{"compound": "monoclinic Zn29PtTe24S6", "space_group": "C2, no. 5", "system": "treated as non-magnetic", "method": "HSEsol", "formation energy [eV/atom]": -0.59}
{"compound": "triclinic GdIn16VAs6Se36", "space_group": "P1, no. 1", "method": "r2SCAN+rVV10", "formation energy [eV/atom]": -0.57}